According to LAK on r2SCAN geometries, a Ga atom (neighbours O at 1.92, 1.97, 2.00, 2.02 and 2.06 Å; H at 1.72 Å; nearest metal Ga at 2.96 Å; 1.72 Å from the defect) at interstitial H (charge -1; as H on metal; nearest metals Ga at 1.7 Å, Zn at 1.8 Å, Ga at 2.5 Å, In at 2.9 Å and In at 3.2 Å) in a-InGaZnO4 model prepared by cooling at 3 K/ps (remark: such values missed their lab check; a learned potential made the glass; usually not the lowest form at this charge) has a nuclear quadrupole coupling constant C_Q of ⁷¹Ga of -7.0 MHz and an EFG asymmetry parameter η of 0.52.